Simulation summary

Formula; Case; Theory; Remark; Adsorption energy of the intact molecule, negative when bound [eV]
bare Ru(0001); "tetrakis(dimethylamido)hafnium adsorbed on a full inhibitor layer of iodoethane (bound by EtI → C2H4* + I* + ½ H2; 2.5 per nm²), 1.57 nm² cell"; rev-vdW-DF2//r2SCAN+rVV10; not checked against measurements; -0.81